Simulation summary

* gaseous ZrCl3I, name: trichloroiodozirconium: G0W0@ωB97X-D3(BJ)//ωB97X-D3(BJ) (remark: not checked against measurements) binding energy of occupied level 1, counted from the highest, with levels of like energy grouped 10.5 eV, binding energy of occupied level 2, counted from the highest, with levels of like energy grouped 11.6 eV, binding energy of occupied level 3, counted from the highest, with levels of like energy grouped 12.1 eV, binding energy of occupied level 4, counted from the highest, with levels of like energy grouped 12.4 eV, binding energy of occupied level 5, counted from the highest, with levels of like energy grouped 12.9 eV, binding energy of occupied level 6, counted from the highest, with levels of like energy grouped 13.6 eV